Simulation summary

Calculations on titanium vanadium oxide (TiVO4) (I41md) with r²SCAN+U yield a volume of 10 Å3/atom.
Calculations on Si8BC8P (P3m1) with r²SCAN+rVV10 yield a volume of 10 Å3/atom.
With r²SCANh, we obtain for thallium barium oxide (Tl2BaO4) (I4/m) a volume of 21 Å3/atom.
Calculations on barium aluminum silicide (Ba3Al2Si3) (Cmcm) with vdW-DF3-opt2 yield a volume of 28 Å3/atom.
Calculations on Nb2SiTe4 (P21/c) with r²SCAN+rVV10 yield a volume of 26 Å3/atom.
With DFT-r2SCAN, we obtain for Be6GeO8 (P-42m) a volume of 8 Å3/atom.
Calculations on NaInBi (P4/nmm) with r²SCAN+rVV10 yield a volume of 33 Å3/atom.
Calculations on intermetallic Mg4HgCd3 (I4/mmm) with DFT-r2SCAN yield a volume of 21 Å3/atom.